DFT results

r2SCAN+rVV10 with HSE06 band edges gives a nickel atom occupying a zinc lattice site in zinc telluride (ZnTe) (space group F-43m, cubic) (in the growth regime where the defect forms most readily) a ΔEf(q = +2) with the Fermi energy at the VBM of 1.56 eV, a ΔEf(q = +1) with the Fermi energy at the VBM of 0.82 eV, a ΔEf(q = 0) with the Fermi energy at the VBM of 0.68 eV, a ΔEf(q = -1) with the Fermi energy at the VBM of 1.80 eV and a ΔEf(q = -2) with the Fermi energy at the VBM of 3.92 eV.

r2SCAN gives a dilute solid solution of tin in D019 InNi3 (remark: it replaces In; with a chemical potential of -0.44 eV for the replaced atom) a heat of solution with respect to the pure elemental solute of -0.78 eV.

HSE06 gives Cl on O's site in Li3BO3 (space group P21/c) (site 4e at 0.14 0.17 0.72) a (+1/−1) transition level above the valence band of 4.73 eV and a (+1/−1) transition level below the conduction band of 2.54 eV.

r2SCAN predicts that the (010) surface of K3Zr(SO4)F5·H2O (space group P21/c) (ending in O (out of SO2) over H, O, SO (out of SO2), H, O, O, 2 K, F, K, ZrF2, F, F, F, F, ZrF2, K, F, 2 K, O, O, H and SO2, from the bulk band edges) has an EA of 1.6 eV.